Calculated properties

At the r2SCAN+rVV10 level, the etch step (*Si)(*SiH)2SiH + CF2(g) → (*SiH)2SiH-CF2-*Si (CF2 inserting into the Si-Si back bond) on Si(110), with one H on each top Si atom (1.25 nm² cell) shows a μ⊥(TS) − μ⊥(initial surface) per cell, positive toward the vacuum of 0.02 e Å, a Hirshfeld charge at the saddle point on the C atom taking part in the reaction of 0.12 e and a change in outward dipole moment per cell from the initial surface to the adsorbed products of -0.08 e Å.